SnMgRb2Te4 [I-42m]; DFT (PBEsol) (remark: doubtful); εs: 10.3